Computed values

Calculations on a neutral H interstitial in Ga5AlSn (P4/mmm) (28-atom cell, from the pure elements) with DFT-PBEsol yield an E_form of 1.14 eV.
With DFT (LDA), we obtain for a neutral Y-on-Sr antisite (Y_Sr) in Mg2SrY (P4/mmm, #123) (32-atom cell, μ_i = μ_i(pure element)) (remark: doubtful: it includes the strain energy of another functional's geometry) an E_form of 0.49 eV.
With DFT-PBEsol, we obtain for a neutral W vacancy (Vac_W) (site 1 of 4) in V5W11 (P4/mmm, #123) (32-atom cell, W-rich growth conditions) an E_form of 4.27 eV.
With DFT-r2SCAN, we obtain for a neutral Sr vacancy in Sr2CaPt4Ga3 (P-4m2) (30-atom cell, from the pure elements) an E_form of 2.81 eV.
Calculations on a neutral Sc-on-Ni antisite (Sc_Ni) (site 2 of 4) in Ni8Sc3Sn (Cm, #8) (36-atom cell, μ_i = μ_i(pure element)) with SCAN+rVV10 (remark: doubtful: it includes the strain energy of another functional's geometry) yield an E_form of 1.12 eV.
Calculations on a neutral Zn vacancy (V_Zn) in Cu2GeS3TeZn (Cm, #8) (32-atom cell, μ_i = μ_i(pure element)) with PET-OMat-S (machine-learned potential) yield an E_form of 1.38 eV.
With DFT-r2SCAN, we obtain for a neutral Ge-on-Se antisite (Ge_Se) in CdGeSe4Tl2 (I-42m, #121) (32-atom cell, μ_i = μ_i(pure element)) an E_form of 2.94 eV.
With DFT-r2SCAN, we obtain for a neutral Ag vacancy (V_Ag) in Ag2Al9Ti (P4/mmm, #123) (48-atom cell, μ_i = μ_i(pure element)) an E_form of 0.11 eV.
Calculations on a neutral Al vacancy (site 3 of 3) in Ni6GaAl5 (Cmmm) (36-atom cell, from the pure elements) with DFT-HSE06 (remark: doubtful: it includes the strain energy of another functional's geometry) yield an E_form of 2.93 eV.
Calculations on a neutral Ni-on-Sb antisite (Ni_Sb) in Ni6Sb (P4/mmm, #123) (28-atom cell, Sb-rich growth conditions) with DFT-PBEsol yield an E_form of 2.00 eV.
With DFT-r2SCAN, we obtain for a neutral Ag vacancy (V_Ag) in Ag2Rb2Se4Th (C2/m, #12) (27-atom cell, μ_i = μ_i(pure element)) an E_form of 1.11 eV.
Calculations on a neutral Pd vacancy (V_Pd) in Ca2CuPd2 (Immm, #71) (30-atom cell, μ_i = μ_i(pure element)) with r²SCAN+SOC (remark: doubtful: it includes the strain energy of another functional's geometry) yield an E_form of 1.90 eV.